DFT results

Crystal, Method, Interatomic distance from yttrium to the carbon atom of the leaving ligand in the reactant [Å], Total Wiberg-Mayer bond order to the leaving ligand, Reciprocal of the compliance constant of the bond that breaks [N/m], q_Bader(leaving ligand) in the reactant [e], Unrelaxed electronic dissociation energy [kJ mol⁻¹]
gas-phase reaction Y(tBu)Cl2 → YCl2 + tBu, PBE0-D3(BJ), 2.288, 0.73, 168, -0.55, 272